Calculated properties

Crystal & Space group & Theory & Remark & Result & lab value \\
\hline
Sc2Sn3Sb2S12 & C2/m & HSE06+D3 & - & calculated min. direct gap 0.58 eV; calculated E_gap with SO coupling 0.52 eV; mass density 3.91 g/cm³; energy relative to the most stable decomposition products 65 meV atom⁻¹ & - \\
Ga2Mo4O9 & P-3c1 & r2SCAN+U & - & calculated min. direct gap 3.36 eV & - \\
MgScHfTiO6 & R3 & HSE06 & - & calculated min. direct gap 2.65 eV & - \\
RuSF2 & P21 & r2SCAN+rVV10 & - & calculated min. direct gap 0.17 eV & - \\
MgZnS2 & I-42d & HSE06 & - & calculated min. direct gap 3.98 eV & - \\
NaSb2Si2O6N & R32 & HSE06 & - & calculated min. direct gap 3.80 eV & - \\
Li2Mn3Si3O10 & C2/c & HSE06 & - & calculated min. direct gap 4.33 eV; mass density 3.47 g/cm³; energy relative to the most stable decomposition products 20 meV atom⁻¹ & - \\
PrNiSb & F-43m & HSE06 & 4f levels left out & calculated min. direct gap 1.53 eV; calculated E_gap with SO coupling 0.52 eV & - \\
MgB2C6 & Cmce & r²SCAN & - & calculated min. direct gap 1.09 eV & - \\
YMoN3 & Cc & r2SCANh & - & calculated min. direct gap 3.11 eV; mass density 3.87 g/cm³; energy relative to the most stable decomposition products 160 meV atom⁻¹ & - \\
CoWO3(SeO4) & Pmmn & r2SCAN+U+rVV10 & - & calculated min. direct gap 3.17 eV & - \\
NiScRhO5 & P21/c & HSE06 & - & calculated min. direct gap 1.25 eV; mass density 5.51 g/cm³ & - \\
BaO (baria) & P-4b2 & r²SCAN & - & calculated min. direct gap 1.77 eV & BaO (NaCl type, Fm-3m): smallest direct gap = 3.98 eV (single crystal, 2 K, direct gap at X point) \\
Cr2SnSe5 & Fddd & r2SCAN+rVV10 & - & calculated min. direct gap 0.14 eV & - \\
MgWMo2Se6 & P1 & r2SCAN+rVV10 & - & calculated min. direct gap 0.69 eV & - \\
AlVO3 & R32 & HSE06 & - & calculated min. direct gap 2.54 eV; mass density 4.50 g/cm³; energy relative to the most stable decomposition products 37 meV atom⁻¹ & - \\